Computed values

## ThCr2Si2-type BaRh2As2, As-site Pb, 1/10 substitution
DFT (PBEsol) results
D(E) averaged from about 0.4 eV below to about 0.4 eV above EF: 0.621 states/eV per atom

## FeCo6 (R-3)
WC results
D(E) averaged from about 0.4 eV below to about 0.4 eV above EF: 1.152 states/eV per atom
near-EF spin polarization: -45.72 %
largest local magnetic moment (spin contribution): 2.504 μB

## L21 LuCu2In, Cu-site Ag, 6.25% Ag-doped
DFT (PBE) results
D(E) averaged from about 0.4 eV below to about 0.4 eV above EF: 0.357 states/eV per atom

## monoclinic Mg2MnB6 (C2/m)
DFT-LDA results
D(E) averaged from about 0.4 eV below to about 0.4 eV above EF: 0.299 states/eV per atom
near-EF spin polarization: 6.65 %
largest local magnetic moment (spin contribution): 2.854 μB